Computed values

At the r2SCAN+U level, MoTa₂Sr₃O₉ (space group P-3m1) shows a magnitude of C_Q(Mo) of 0.255 MHz and a highest ν_NQR(Mo) of 0.077 MHz.